DFT results

Calculations on Ba4AlGa3O10 (Fmm2) with r2SCAN+rVV10 yield an energy of formation of -2.63 eV/atom.
With PET-OMat-S (machine-learned potential), we obtain for tetragonal Fe₅S₄ (No. 87) (remark: doubtful: it relaxed to a cell whose proportions differ from the given one's by over 8%) a volume of 13.1 Å³/atom.
Calculations on tetragonal SnZn₄Te₅ (No. 139) with PBEsol yield a volume of 24.4 Å³/atom.
With MACE-MPA-0 (machine-learned potential), we obtain for trigonal Pd₂SrBaAs₂ (No. 164) an elastic constant C44 of 25.96 GPa, a Poisson's ratio (Hill average) of 0.307, a longitudinal speed of sound in a polycrystal of 3.909 km/s, a transverse speed of sound in a polycrystal of 2.061 km/s and an elastic Debye temperature of 234.1 K.